Simulation summary

| compound | symmetry | method | result |
|---|---|---|---|
| Nb8Sn | I4/mmm | HSE | density of states within about 0.2 eV of the Fermi level 0.874 states/eV per atom |
| Ba2Au5As3 | #115 | r²SCAN | density of states within about 0.4 eV of the Fermi level 0.295 states/eV per atom |